CoSi2 in Fm-3m, Li migration by the interstitial mechanism | r2SCAN (remark: not checked against measurements) | migration energy for three-dimensional diffusion: 2.59 eV | transition-state solution energy of Li, highest saddle, vs. elemental bulk Li: 2.42 eV
tetragonal TiAlN₂ in I4₁/amd, no. 141, vacancy-mediated Mn diffusion, ordered alloy, substitutional on the N site, paired with a N vacancy | RPBE on r2SCAN geometries (remark: not checked against measurements; a lower path may be missing; activation energies built on it missed their lab check) | migration energy for three-dimensional diffusion: 2.84 eV | highest saddle-point energy for solute jumps, relative to the most stable solute–vacancy pair: 2.84 eV